With r²SCAN, we obtain for CdInAlTe4 [I-4] (temperature: 900, carriers: electrons, doping: 19) a ratio of the maximum n-type power factor along the best axis to the worst-axis power factor at the same carrier concentration (AMSET, 900 K) of 6.5, a maximum n-type thermoelectric figure of merit at 900 K for an assumed κL of 0.78, a deformation potential Ξ of the conduction band of 1.1 eV and an ε∞ used in AMSET of 7.9. Calculations on ZnAlAsS [#160] (temperature: 900, carriers: electrons, doping: 19) with r²SCAN yield a ratio of the maximum n-type power factor along the best axis to the worst-axis power factor at the same carrier concentration (AMSET, 900 K) of 1.2, a maximum n-type thermoelectric figure of merit at 900 K for an assumed κL of 0.42, a deformation potential Ξ of the conduction band of 4.0 eV, an ε∞ used in AMSET of 6.8, a static dielectric constant used in AMSET of 9.8 and an effective energy of the polar optical phonons of 39 meV. With r²SCAN, we obtain for Sr2Sn [#62] (temperature: 900, carriers: electrons, doping: 19) a ratio of the maximum n-type power factor along the best axis to the worst-axis power factor at the same carrier concentration (AMSET, 900 K) of 1.9, a maximum n-type thermoelectric figure of merit at 900 K for an assumed κL of 0.71, a deformation potential Ξ of the conduction band of 2.3 eV, an ε∞ used in AMSET of 13.4 and a static dielectric constant used in AMSET of 23.7.